Se4SnTa in P2/m / PBE+D3(BJ) / volume 24.1 Å³/atom
MgS2Sn in P4/mmm / PET-OMAD-S (machine-learned potential) / energy of formation -0.88 eV/atom
AlInS3 in P63/mmc, neutral aluminum monovacancy, simulation box of 30 atoms / LDA (remark: doubtful) / net spin moment of the cell 0.204 μB / largest spin moment on one atom 0.021 μB
AsSbSeTe2 in R3m, isolated sheet, 2-layer-thick film / PW91 (remark: doubtful) / electron affinity 4.13 eV